Simulation summary

Cd2Hg6S5Se3 [P3m1]; PET-OMat-S+D3(BJ) (machine-learned potential) (remark: without LO-TO splitting); ω_max(Γ): 281 cm^-1
CsK2Au3Sb2 [R-3m, No. 166]; DFT-PBEsol (remark: without LO-TO splitting); ω_max(Γ): 191 cm^-1